Relaxed structures from a DFT study of Be on Si's site at the Si core of the basal 90° Shockley partial in SiC (P63mc)

They can include metastable forms and reference structures, such as a clean host or a free molecule. Learned potentials proposed many of the starting structures, and made any amorphous part.

The defect in the dipole's cell (BeC448Si447, charge -2), relaxed in r2SCAN:
896
Lattice="19.5527 -20.1928 -1.5565 17.7566 20.1928 1.5522 0 0 12.3107" pbc="T T T"
Si 8.975 -2.387 -0.185
C 8.89 -5.505 -0.063
C 17.579 -17.965 -0.015
Si 19.367 -17.342 -0.01
C 19.455 -15.449 -0.011
Si 15.935 -14.797 -0.011
Si 21.242 -14.823 -0.012
C 15.971 -12.905 -0.011
C 21.284 -12.921 -0.013
Si 14.204 -12.277 -0.012
Si 19.511 -12.287 -0.012
Si 24.853 -12.306 -0.02
C 14.205 -10.401 -0.012
C 19.521 -10.396 -0.011
C 24.866 -10.397 -0.014
Si 12.428 -9.793 -0.014
Si 17.742 -9.764 -0.011
Si 23.084 -9.751 -0.012
Si 28.432 -9.755 -0.016
C 12.412 -7.917 -0.019
C 17.721 -7.872 -0.01
C 23.076 -7.844 -0.009
C 28.442 -7.83 -0.009
Si 8.883 -7.356 -0.035
Si 14.171 -7.283 -0.012
Si 19.491 -7.237 -0.009
Si 24.858 -7.188 -0.008
Si 30.233 -7.2 -0.017
C 14.13 -5.405 -0.009
C 19.437 -5.35 -0.007
C 24.829 -5.285 -0.002
C 30.26 -5.287 -0.02
Si 10.645 -4.888 -0.019
Si 5.409 -4.814 -0.021
Si 15.876 -4.747 -0.006
Si 21.205 -4.698 -0.007
Si 32.078 -4.685 -0.011
Si 26.616 -4.6 0.031
C 10.653 -3.056 -0.009
C 5.491 -2.926 -0.019
C 15.774 -2.856 0.002
C 21.086 -2.809 -0.009
C 32.165 -2.783 -0.016
Si 13.992 -2.254 0.004
Si 3.79 -2.239 0.01
Si 19.274 -2.193 -0.004
Si 24.632 -2.063 0.023
Si 30.368 -2.103 -0.028
C 13.785 -0.366 0.028
C 19.055 -0.311 0
C 36.012 -0.303 -0.006
C 26.563 -2.682 0.092
C 4.055 -0.346 0.071
Si 5.932 0.243 0.122
Si 11.993 0.228 0.071
Si 27.05 0.547 0.407
Si 9.407 0.204 1.202
C 8.072 -3.028 1.363
Be 25.006 0.557 1.402
C 8.968 2.096 1.413
C 20.232 -17.98 1.532
Si 22.038 -17.362 1.536
C 22.12 -15.466 1.529
C 16.806 -15.432 1.526
Si 18.582 -14.808 1.527
Si 23.919 -14.849 1.521
C 13.326 -12.883 1.528
C 18.623 -12.912 1.527
C 23.954 -12.938 1.521
Si 16.855 -12.282 1.526
Si 22.178 -12.293 1.525
C 11.549 -10.411 1.526
C 16.86 -10.398 1.527
C 22.191 -10.394 1.527
C 27.54 -10.407 1.522
Si 9.772 -9.812 1.523
Si 15.084 -9.777 1.527
Si 20.409 -9.759 1.528
Si 25.76 -9.748 1.525
C 9.765 -7.944 1.511
C 15.063 -7.893 1.526
C 20.391 -7.861 1.53
C 25.762 -7.831 1.53
Si 11.53 -7.327 1.526
Si 16.825 -7.255 1.529
Si 22.169 -7.218 1.53
Si 27.547 -7.178 1.535
C 6.257 -5.457 1.516
C 11.509 -5.464 1.529
C 16.773 -5.37 1.532
C 22.119 -5.33 1.532
C 27.555 -5.265 1.547
Si 8.03 -4.879 1.457
Si 13.243 -4.787 1.53
Si 18.53 -4.722 1.532
Si 23.894 -4.658 1.535
Si 29.378 -4.645 1.532
C 2.889 -2.871 1.541
C 13.168 -2.896 1.542
C 18.413 -2.832 1.535
C 23.773 -2.78 1.539
C 29.451 -2.753 1.532
Si 6.373 -2.359 1.526
Si 11.398 -2.311 1.526
Si 16.615 -2.215 1.542
Si 21.95 -2.162 1.533
Si 33.114 -2.171 1.527
C 21.693 -0.292 1.533
C 33.361 -0.28 1.5
Si 19.912 0.327 1.541
Si 35.157 0.336 1.524
Si 29.897 0.395 1.516
C 19.727 2.221 1.543
Si 5.181 2.797 1.544
Si 10.754 2.758 1.515
Si 16.159 2.82 1.546
Si 21.485 2.853 1.541
Si 31.847 2.891 1.542
C 5.249 4.698 1.535
C 10.688 4.66 1.531
C 16.068 4.713 1.543
C 21.397 4.747 1.546
C 31.921 4.78 1.542
Si 7.056 5.31 1.508
Si 12.471 5.316 1.539
Si 17.843 5.352 1.543
Si 28.417 5.449 1.546
C 7.078 7.231 1.526
C 12.444 7.227 1.541
C 17.798 7.251 1.543
C 23.118 7.281 1.547
C 28.427 7.322 1.542
Si 10.655 7.857 1.538
Si 16.015 7.869 1.543
Si 21.346 7.881 1.545
Si 26.65 7.907 1.548
C 10.658 9.773 1.542
C 16.007 9.765 1.544
C 21.329 9.764 1.543
C 26.644 9.775 1.538
Si 14.23 10.403 1.544
Si 19.56 10.393 1.543
Si 24.868 10.378 1.54
C 24.866 12.249 1.535
C 14.252 12.309 1.547
C 19.572 12.287 1.544
Si 16.04 12.93 1.546
Si 21.348 12.896 1.542
C 16.096 14.824 1.549
C 21.39 14.78 1.543
Si 17.891 15.45 1.549
Si 27.642 -2.07 1.603
C 11.155 -0.421 1.592
C 1.345 -0.317 1.55
C 16.392 -0.33 1.559
Si 3.151 0.302 1.567
Si 14.575 0.284 1.583
C 3.353 2.194 1.55
C 14.383 2.178 1.55
C 30.079 2.29 1.554
C 24.906 2.38 1.551
Si 26.622 2.949 1.588
C 26.668 4.84 1.574
Si 23.156 5.39 1.551
C 18.006 17.346 1.555
Si 16.255 17.995 1.552
C 28.143 -0.235 1.735
C 6.745 -0.523 1.758
C 8.278 -0.527 2.471
Si 8.809 -2.358 2.905
Si 8.883 -7.343 3.045
C 8.879 -5.481 3.02
Si 10.619 -4.833 3.049
Si 24.668 -2.062 3.039
C 24.392 -0.234 3.011
C 30.815 -0.245 3.008
Si 22.605 0.348 3.04
Si 32.553 0.361 3.05
Si 7.942 2.72 2.971
C 7.954 4.642 3.026
C 17.574 -17.964 3.065
Si 19.363 -17.341 3.068
C 19.452 -15.448 3.066
Si 15.946 -14.783 3.066
Si 21.24 -14.822 3.066
C 15.977 -12.897 3.067
C 21.282 -12.92 3.064
Si 14.206 -12.279 3.067
Si 19.51 -12.287 3.066
Si 24.855 -12.308 3.058
C 14.207 -10.404 3.067
C 19.52 -10.396 3.067
C 24.867 -10.398 3.064
Si 12.431 -9.797 3.064
Si 17.741 -9.766 3.067
Si 23.084 -9.752 3.066
Si 28.432 -9.755 3.064
C 12.418 -7.927 3.06
C 17.72 -7.874 3.068
C 23.076 -7.845 3.068
C 28.442 -7.829 3.074
Si 14.174 -7.284 3.063
Si 19.49 -7.238 3.069
Si 24.859 -7.19 3.068
Si 30.233 -7.2 3.075
C 14.133 -5.406 3.064
C 19.435 -5.351 3.071
C 24.831 -5.289 3.07
C 30.262 -5.287 3.083
Si 5.41 -4.82 3.065
Si 15.876 -4.745 3.071
Si 21.203 -4.7 3.071
Si 32.084 -4.692 3.074
Si 26.616 -4.603 3.075
C 5.497 -2.941 3.073
C 10.575 -2.937 3.056
C 15.771 -2.852 3.078
C 21.08 -2.814 3.072
C 32.183 -2.8 3.078
C 26.566 -2.684 3.078
Si 3.785 -2.248 3.08
Si 13.982 -2.247 3.086
Si 19.271 -2.195 3.075
Si 30.404 -2.104 3.065
C 13.699 -0.365 3.14
C 3.973 -0.35 3.11
C 19.046 -0.314 3.073
C 36.002 -0.302 3.074
Si 5.766 0.24 3.146
Si 0.502 0.321 3.093
Si 17.255 0.311 3.086
C 6.068 2.131 3.067
C 11.662 2.12 3.086
C 17.071 2.205 3.083
C 22.356 2.243 3.083
C 32.709 2.256 3.074
C 27.524 2.376 3.146
Si 13.456 2.782 3.09
Si 18.833 2.84 3.078
Si 24.088 2.906 3.07
Si 34.479 2.87 3.075
Si 29.263 2.994 3.088
C 13.377 4.682 3.08
C 18.742 4.73 3.081
C 24.028 4.802 3.107
C 29.3 4.851 3.082
Si 9.759 5.281 3.065
Si 15.16 5.334 3.082
Si 20.508 5.368 3.082
Si 25.781 5.432 3.1
Si 31.064 5.432 3.08
C 9.758 7.209 3.075
C 15.122 7.239 3.082
C 20.463 7.262 3.083
C 25.77 7.31 3.091
Si 7.978 7.867 3.069
Si 13.335 7.861 3.082
Si 18.687 7.875 3.082
Si 23.994 7.895 3.086
Si 29.308 7.914 3.081
C 13.332 9.768 3.083
C 18.672 9.765 3.082
C 23.983 9.769 3.08
Si 11.553 10.422 3.081
Si 16.9 10.398 3.083
Si 22.213 10.386 3.081
C 11.569 12.344 3.085
C 16.919 12.298 3.084
C 22.217 12.27 3.08
Si 18.7 12.917 3.084
Si 23.991 12.865 3.073
Si 13.365 12.954 3.084
C 18.754 14.808 3.086
C 13.412 14.852 3.085
Si 20.539 15.426 3.084
Si 15.22 15.469 3.087
C 15.329 17.366 3.088
Si 18.911 17.979 3.094
Si 11.824 0.219 3.187
Si 27.847 0.561 3.429
Si 8.34 0.213 4.293
C 8.058 -3.007 4.496
Si 29.951 0.539 4.465
C 8.796 2.082 4.503
C 20.231 -17.978 4.606
Si 22.036 -17.359 4.61
C 22.119 -15.464 4.603
C 16.804 -15.434 4.605
Si 18.581 -14.81 4.606
Si 23.918 -14.848 4.596
C 13.323 -12.89 4.607
C 18.623 -12.913 4.606
C 23.953 -12.938 4.597
Si 16.855 -12.281 4.606
Si 22.178 -12.293 4.602
C 11.55 -10.411 4.603
C 16.86 -10.397 4.607
C 22.191 -10.394 4.604
C 27.539 -10.409 4.599
Si 9.773 -9.812 4.598
Si 15.084 -9.775 4.605
Si 20.409 -9.758 4.606
Si 25.76 -9.748 4.603
C 9.766 -7.946 4.584
C 15.062 -7.891 4.604
C 20.392 -7.86 4.607
C 25.761 -7.829 4.608
Si 11.529 -7.325 4.589
Si 16.825 -7.254 4.607
Si 22.17 -7.217 4.607
Si 27.543 -7.17 4.612
C 6.258 -5.463 4.597
C 11.508 -5.459 4.582
C 16.772 -5.37 4.609
C 22.124 -5.326 4.609
C 27.534 -5.242 4.625
Si 8.021 -4.87 4.556
Si 13.249 -4.798 4.604
Si 18.529 -4.723 4.61
Si 23.904 -4.658 4.607
Si 29.336 -4.596 4.608
C 2.892 -2.865 4.621
C 13.182 -2.918 4.613
C 18.411 -2.832 4.614
C 23.807 -2.772 4.603
C 29.339 -2.63 4.604
Si 11.417 -2.365 4.626
Si 6.377 -2.3 4.609
Si 16.616 -2.215 4.617
Si 21.957 -2.162 4.603
Si 33.124 -2.172 4.607
C 1.361 -0.317 4.641
C 16.405 -0.33 4.624
C 21.688 -0.289 4.581
C 33.361 -0.281 4.605
Si 14.6 0.287 4.641
Si 19.903 0.326 4.602
Si 35.155 0.337 4.616
Si 25.094 0.377 4.57
C 3.368 2.189 4.634
C 14.398 2.181 4.623
C 19.721 2.221 4.618
C 24.954 2.285 4.634
C 30.138 2.391 4.618
Si 10.685 2.685 4.599
Si 5.201 2.783 4.627
Si 16.166 2.823 4.621
Si 21.474 2.857 4.61
Si 31.884 2.934 4.615
C 10.655 4.62 4.61
C 5.256 4.688 4.615
C 16.073 4.714 4.62
C 21.393 4.75 4.622
C 26.661 4.832 4.648
C 31.94 4.809 4.618
Si 7.064 5.296 4.588
Si 12.454 5.296 4.616
Si 17.845 5.354 4.62
Si 23.145 5.41 4.624
Si 28.421 5.441 4.629
C 7.08 7.223 4.604
C 12.436 7.216 4.618
C 17.799 7.251 4.621
C 23.113 7.292 4.626
C 28.426 7.315 4.623
Si 10.653 7.857 4.614
Si 16.016 7.869 4.62
Si 21.342 7.886 4.622
Si 26.649 7.908 4.625
C 10.658 9.774 4.618
C 16.007 9.766 4.621
C 21.327 9.767 4.62
C 26.644 9.773 4.616
Si 14.23 10.406 4.621
Si 19.558 10.395 4.621
Si 24.869 10.38 4.617
C 14.251 12.312 4.623
C 19.571 12.287 4.622
C 24.867 12.254 4.612
Si 16.04 12.931 4.623
Si 21.347 12.896 4.62
C 16.096 14.825 4.625
C 21.389 14.778 4.621
Si 17.891 15.451 4.626
C 18.005 17.35 4.632
Si 16.251 17.995 4.629
Si 27.365 -2.054 4.669
C 6.594 -0.403 4.688
Si 3.179 0.298 4.666
Si 26.66 2.963 4.668
C 11.025 -0.534 4.836
C 26.885 -0.231 4.799
C 9.483 -0.555 5.513
Si 8.975 -2.387 5.97
C 17.579 -17.965 6.14
Si 19.367 -17.342 6.146
C 19.455 -15.449 6.144
Si 15.936 -14.797 6.144
Si 21.242 -14.823 6.144
C 15.97 -12.905 6.144
C 21.284 -12.921 6.142
Si 14.204 -12.277 6.144
Si 19.511 -12.287 6.143
Si 24.853 -12.307 6.135
C 14.205 -10.402 6.143
C 19.521 -10.396 6.144
C 24.865 -10.398 6.141
Si 12.428 -9.793 6.141
Si 17.742 -9.764 6.144
Si 23.084 -9.751 6.143
Si 28.432 -9.756 6.139
C 12.412 -7.917 6.136
C 17.721 -7.872 6.145
C 23.076 -7.844 6.146
C 28.442 -7.83 6.146
Si 8.884 -7.356 6.12
Si 14.172 -7.283 6.143
Si 19.491 -7.237 6.146
Si 24.858 -7.191 6.148
Si 30.233 -7.201 6.138
C 8.89 -5.505 6.092
C 14.13 -5.405 6.147
C 19.436 -5.35 6.149
C 30.261 -5.288 6.134
Si 10.645 -4.888 6.136
Si 5.409 -4.814 6.134
Si 15.876 -4.747 6.149
Si 21.204 -4.7 6.147
Si 32.079 -4.686 6.143
C 10.653 -3.056 6.146
C 5.491 -2.926 6.136
C 21.084 -2.81 6.147
C 32.165 -2.783 6.139
Si 30.371 -2.103 6.124
C 24.236 -0.257 6.113
C 36.012 -0.303 6.149
C 30.645 -0.214 6.075
Si 22.493 0.347 6.128
Si 32.489 0.37 6.122
C 11.689 2.121 6.142
Si 7.953 2.724 6.09
Si 24.069 2.927 6.149
C 7.958 4.646 6.125
Si 9.76 5.284 6.144
Si 7.978 7.867 6.146
C 24.829 -5.287 6.154
Si 26.617 -4.61 6.186
C 15.774 -2.856 6.157
C 26.562 -2.684 6.247
Si 13.991 -2.254 6.159
Si 3.79 -2.239 6.166
Si 19.271 -2.194 6.151
Si 24.634 -2.107 6.166
C 13.784 -0.366 6.183
C 4.055 -0.346 6.226
C 19.053 -0.311 6.155
Si 11.993 0.228 6.226
Si 0.497 0.323 6.167
Si 17.246 0.31 6.167
C 6.099 2.141 6.183
C 17.068 2.204 6.163
C 22.344 2.246 6.154
C 32.698 2.256 6.154
C 27.512 2.355 6.225
Si 13.468 2.794 6.153
Si 18.832 2.838 6.158
Si 29.261 2.942 6.172
Si 34.476 2.866 6.157
C 13.382 4.688 6.156
C 18.741 4.729 6.16
C 24.026 4.803 6.16
C 29.293 4.82 6.168
Si 15.163 5.338 6.157
Si 20.506 5.368 6.16
Si 25.781 5.436 6.179
Si 31.059 5.422 6.159
C 9.759 7.211 6.152
C 15.124 7.24 6.158
C 20.462 7.261 6.161
C 25.769 7.309 6.167
Si 13.336 7.86 6.156
Si 18.686 7.875 6.16
Si 23.993 7.898 6.163
Si 29.308 7.916 6.159
C 13.334 9.766 6.158
C 18.672 9.765 6.16
C 23.984 9.77 6.158
Si 11.555 10.418 6.158
Si 16.899 10.398 6.16
Si 22.212 10.387 6.159
C 11.574 12.333 6.162
C 16.918 12.298 6.162
C 22.217 12.269 6.158
Si 18.7 12.918 6.162
Si 23.992 12.863 6.153
Si 13.368 12.951 6.164
C 13.418 14.849 6.167
C 18.754 14.809 6.164
Si 20.539 15.429 6.163
Si 15.223 15.468 6.166
C 15.336 17.365 6.169
Si 18.913 17.98 6.174
Si 5.932 0.243 6.277
Si 27.16 0.536 6.518
Si 9.407 0.204 7.357
C 8.072 -3.028 7.518
Si 8.03 -4.879 7.612
Si 25.075 0.532 7.568
C 8.968 2.096 7.568
C 20.232 -17.98 7.688
Si 22.038 -17.362 7.691
C 22.12 -15.466 7.684
C 16.807 -15.432 7.682
Si 18.582 -14.808 7.682
Si 23.919 -14.849 7.677
C 13.326 -12.883 7.683
C 18.623 -12.912 7.682
C 23.954 -12.939 7.676
Si 16.855 -12.282 7.682
Si 22.178 -12.293 7.681
C 11.549 -10.411 7.681
C 16.86 -10.398 7.682
C 22.191 -10.394 7.682
C 27.54 -10.408 7.678
Si 9.772 -9.811 7.679
Si 15.084 -9.777 7.682
Si 20.408 -9.759 7.683
Si 25.76 -9.75 7.68
C 9.765 -7.944 7.667
C 15.063 -7.893 7.681
C 20.391 -7.861 7.685
C 25.762 -7.832 7.685
Si 11.53 -7.327 7.681
Si 16.825 -7.255 7.684
Si 22.168 -7.22 7.686
Si 27.548 -7.181 7.69
C 6.257 -5.457 7.671
C 11.509 -5.464 7.684
C 16.772 -5.37 7.687
C 22.118 -5.33 7.688
C 27.557 -5.268 7.702
Si 13.243 -4.787 7.685
Si 18.529 -4.722 7.688
Si 23.894 -4.668 7.691
Si 29.382 -4.651 7.688
C 2.889 -2.871 7.697
C 13.168 -2.896 7.697
C 18.412 -2.831 7.691
C 23.774 -2.78 7.694
C 29.456 -2.758 7.687
Si 6.373 -2.359 7.681
Si 11.398 -2.311 7.681
Si 16.614 -2.215 7.698
Si 21.941 -2.17 7.691
Si 33.115 -2.171 7.682
C 11.155 -0.421 7.747
C 1.345 -0.317 7.706
C 16.39 -0.33 7.715
C 21.691 -0.291 7.69
C 33.361 -0.28 7.655
Si 3.151 0.302 7.723
Si 14.574 0.285 7.738
Si 19.899 0.327 7.698
Si 35.158 0.336 7.679
Si 29.919 0.392 7.676
C 3.353 2.194 7.706
C 14.382 2.178 7.705
C 19.725 2.221 7.698
C 30.083 2.288 7.711
C 24.908 2.388 7.708
Si 5.181 2.797 7.699
Si 10.754 2.758 7.67
Si 16.158 2.82 7.701
Si 21.476 2.86 7.697
Si 31.852 2.891 7.698
C 5.249 4.698 7.69
C 10.688 4.66 7.686
C 16.068 4.713 7.698
C 21.395 4.75 7.701
C 26.664 4.846 7.728
C 31.921 4.78 7.698
Si 7.056 5.31 7.664
Si 12.471 5.316 7.695
Si 17.842 5.353 7.698
Si 23.15 5.397 7.708
Si 28.422 5.452 7.703
C 7.078 7.231 7.682
C 12.444 7.227 7.696
C 17.798 7.251 7.699
C 23.118 7.282 7.703
C 28.426 7.322 7.698
Si 10.655 7.857 7.693
Si 16.015 7.869 7.698
Si 21.343 7.883 7.7
Si 26.649 7.91 7.703
C 10.658 9.773 7.697
C 16.007 9.765 7.699
C 21.329 9.765 7.698
C 26.644 9.776 7.694
Si 14.23 10.403 7.699
Si 19.559 10.394 7.699
Si 24.868 10.379 7.696
C 14.252 12.309 7.702
C 19.572 12.287 7.7
C 24.866 12.25 7.69
Si 16.04 12.93 7.702
Si 21.348 12.897 7.697
C 16.096 14.824 7.704
C 21.39 14.78 7.698
Si 17.891 15.45 7.704
C 18.006 17.346 7.71
Si 16.255 17.995 7.707
Si 27.656 -2.086 7.762
Si 26.659 2.984 7.757
C 6.745 -0.523 7.913
C 28.157 -0.238 7.88
C 8.278 -0.527 8.627
Si 8.809 -2.358 9.061
Si 7.942 2.72 9.127
C 17.574 -17.964 9.22
Si 19.363 -17.341 9.224
C 19.452 -15.448 9.222
Si 15.946 -14.783 9.222
Si 21.24 -14.822 9.221
C 15.978 -12.897 9.222
C 21.282 -12.92 9.22
Si 14.207 -12.279 9.223
Si 19.51 -12.287 9.221
Si 24.855 -12.308 9.213
C 14.207 -10.404 9.222
C 19.52 -10.396 9.222
C 24.867 -10.399 9.219
Si 12.431 -9.797 9.22
Si 17.741 -9.766 9.222
Si 23.084 -9.752 9.221
Si 28.432 -9.756 9.22
C 12.418 -7.927 9.215
C 17.72 -7.874 9.223
C 23.076 -7.845 9.224
C 28.442 -7.83 9.229
Si 8.883 -7.343 9.201
Si 14.174 -7.284 9.219
Si 19.49 -7.238 9.224
Si 24.859 -7.193 9.224
Si 30.233 -7.201 9.231
C 8.879 -5.481 9.175
C 14.133 -5.406 9.22
C 19.435 -5.351 9.227
C 24.832 -5.291 9.225
C 30.263 -5.289 9.239
Si 5.41 -4.82 9.22
Si 10.619 -4.833 9.205
Si 15.876 -4.745 9.226
Si 21.202 -4.701 9.228
Si 32.085 -4.694 9.229
Si 26.62 -4.611 9.232
C 5.496 -2.941 9.228
C 10.575 -2.937 9.211
C 15.77 -2.852 9.234
C 21.079 -2.813 9.23
C 32.185 -2.802 9.233
C 26.571 -2.688 9.233
Si 3.785 -2.248 9.236
Si 13.982 -2.247 9.241
Si 19.269 -2.195 9.232
Si 24.678 -2.107 9.208
Si 30.409 -2.108 9.226
C 19.043 -0.313 9.23
C 36.001 -0.301 9.23
C 24.412 -0.231 9.163
C 30.819 -0.249 9.168
Si 0.501 0.321 9.248
Si 17.252 0.311 9.242
Si 22.562 0.357 9.215
Si 32.557 0.36 9.207
C 6.068 2.131 9.222
C 11.662 2.12 9.242
C 17.07 2.205 9.238
C 22.354 2.247 9.238
C 32.711 2.255 9.23
Si 13.456 2.782 9.245
Si 18.831 2.841 9.237
Si 34.481 2.87 9.231
Si 29.269 2.992 9.249
C 7.954 4.642 9.181
C 13.377 4.682 9.236
C 18.741 4.731 9.236
C 29.3 4.85 9.238
Si 9.76 5.281 9.22
Si 15.16 5.334 9.238
Si 20.506 5.369 9.24
Si 31.066 5.433 9.237
C 9.758 7.209 9.23
C 15.122 7.239 9.237
C 20.462 7.262 9.238
C 25.769 7.311 9.246
Si 7.978 7.866 9.225
Si 13.335 7.861 9.237
Si 18.686 7.875 9.237
Si 23.993 7.898 9.242
Si 29.308 7.914 9.238
C 13.332 9.768 9.238
C 18.672 9.765 9.237
C 23.984 9.77 9.235
Si 11.553 10.422 9.236
Si 16.9 10.399 9.238
Si 22.212 10.387 9.237
C 11.569 12.344 9.24
C 16.919 12.298 9.24
C 22.217 12.27 9.236
Si 18.7 12.917 9.239
Si 23.991 12.865 9.229
Si 13.365 12.953 9.239
C 18.754 14.808 9.242
C 13.412 14.852 9.24
Si 20.539 15.426 9.24
Si 15.22 15.469 9.242
C 15.33 17.366 9.243
Si 18.911 17.979 9.25
C 13.699 -0.365 9.296
C 3.973 -0.35 9.265
Si 5.766 0.24 9.301
Si 11.823 0.22 9.342
C 27.525 2.376 9.301
Si 24.077 2.921 9.267
C 24.03 4.801 9.256
Si 25.782 5.438 9.265
Si 27.866 0.558 9.598
Si 8.34 0.213 10.449
Si 29.954 0.539 10.629
C 9.766 -7.946 10.739
Si 11.529 -7.325 10.745
C 11.508 -5.459 10.738
Si 8.021 -4.87 10.711
C 8.058 -3.007 10.651
C 21.691 -0.286 10.743
C 8.796 2.082 10.658
Si 7.064 5.296 10.743
C 20.23 -17.978 10.762
Si 22.035 -17.359 10.765
C 22.119 -15.464 10.758
C 16.804 -15.434 10.761
Si 18.581 -14.81 10.762
Si 23.918 -14.848 10.752
C 13.325 -12.888 10.762
C 18.623 -12.913 10.761
C 23.953 -12.938 10.752
Si 16.855 -12.281 10.762
Si 22.178 -12.293 10.758
C 11.55 -10.411 10.758
C 16.86 -10.397 10.762
C 22.191 -10.394 10.76
C 27.539 -10.409 10.755
Si 9.773 -9.813 10.754
Si 15.084 -9.775 10.76
Si 20.409 -9.758 10.761
Si 25.76 -9.748 10.759
C 15.062 -7.89 10.76
C 20.393 -7.86 10.763
C 25.761 -7.829 10.764
Si 16.825 -7.254 10.762
Si 22.171 -7.217 10.763
Si 27.543 -7.17 10.769
C 6.258 -5.463 10.752
C 16.772 -5.37 10.765
C 22.125 -5.326 10.765
C 27.535 -5.243 10.781
Si 13.249 -4.798 10.759
Si 18.529 -4.722 10.766
Si 23.905 -4.657 10.764
Si 29.336 -4.596 10.764
C 2.892 -2.865 10.776
C 13.182 -2.918 10.769
C 18.411 -2.832 10.77
C 23.81 -2.771 10.756
C 29.342 -2.632 10.759
Si 11.417 -2.365 10.782
Si 6.377 -2.3 10.764
Si 16.616 -2.215 10.773
Si 21.962 -2.159 10.765
Si 33.124 -2.173 10.764
Si 27.367 -2.043 10.833
C 6.594 -0.403 10.843
C 1.36 -0.317 10.796
C 16.405 -0.33 10.78
C 33.36 -0.282 10.762
Si 3.179 0.298 10.822
Si 14.599 0.287 10.796
Si 19.904 0.327 10.761
Si 35.154 0.337 10.772
Si 25.112 0.375 10.798
C 3.368 2.189 10.789
C 14.398 2.181 10.779
C 19.72 2.221 10.773
C 24.957 2.282 10.789
C 30.141 2.39 10.775
Si 10.685 2.685 10.754
Si 5.201 2.783 10.783
Si 16.166 2.823 10.777
Si 21.473 2.857 10.781
Si 31.885 2.933 10.772
Si 26.666 2.962 10.84
C 10.655 4.62 10.765
C 5.256 4.688 10.77
C 16.073 4.714 10.775
C 21.393 4.751 10.776
C 26.662 4.834 10.803
C 31.941 4.809 10.774
Si 12.454 5.296 10.772
Si 17.845 5.354 10.776
Si 23.146 5.408 10.788
Si 28.421 5.441 10.789
C 7.08 7.223 10.759
C 12.436 7.216 10.773
C 17.799 7.252 10.776
C 23.113 7.291 10.778
C 28.426 7.315 10.778
Si 10.653 7.857 10.77
Si 16.016 7.869 10.776
Si 21.342 7.886 10.777
Si 26.649 7.907 10.783
C 10.658 9.774 10.774
C 16.007 9.766 10.776
C 21.327 9.767 10.776
C 26.644 9.773 10.771
Si 14.23 10.406 10.776
Si 19.558 10.394 10.777
Si 24.869 10.38 10.773
C 14.251 12.312 10.778
C 19.571 12.287 10.778
C 24.867 12.254 10.767
Si 16.04 12.931 10.779
Si 21.347 12.895 10.776
C 16.096 14.825 10.78
C 21.389 14.778 10.777
Si 17.891 15.451 10.781
C 18.005 17.35 10.787
Si 16.251 17.995 10.785
C 26.899 -0.232 10.945
C 11.025 -0.534 10.992
C 9.483 -0.555 11.668
C 30.642 -0.215 12.233
Si 7.953 2.724 12.246
C 24.242 -0.269 12.261
Si 0.497 0.323 12.322
Si 17.249 0.31 12.322
Si 22.544 0.342 12.302
Si 32.485 0.37 12.28
C 6.099 2.14 12.339
C 11.689 2.121 12.297
C 17.069 2.204 12.318
C 22.345 2.243 12.307
C 32.698 2.256 12.31
Si 13.468 2.794 12.309
Si 18.834 2.837 12.316
Si 24.084 2.901 12.344
Si 29.251 2.943 12.327
Si 34.475 2.866 12.313
C 7.958 4.646 12.281
C 13.382 4.688 12.311
C 18.742 4.729 12.316
C 24.026 4.8 12.31
C 29.297 4.824 12.324
Si 9.76 5.284 12.3
Si 15.163 5.338 12.312
Si 20.508 5.366 12.318
Si 25.78 5.428 12.342
Si 31.058 5.423 12.315
C 9.759 7.211 12.307
C 15.124 7.24 12.314
C 20.463 7.261 12.316
C 25.77 7.307 12.323
Si 7.978 7.867 12.302
Si 13.336 7.86 12.311
Si 18.687 7.875 12.316
Si 23.995 7.894 12.319
Si 29.309 7.915 12.316
C 13.334 9.766 12.313
C 18.672 9.765 12.316
C 23.984 9.768 12.313
Si 11.555 10.417 12.314
Si 16.9 10.398 12.316
Si 22.213 10.386 12.314
C 11.574 12.333 12.318
C 16.918 12.298 12.317
C 22.217 12.269 12.313
Si 18.7 12.918 12.317
Si 23.992 12.862 12.308
Si 13.368 12.951 12.319
C 13.418 14.848 12.323
C 18.754 14.809 12.319
Si 20.539 15.429 12.318
Si 15.223 15.467 12.321
C 15.336 17.365 12.324
Si 18.913 17.98 12.33
C 27.519 2.36 12.374
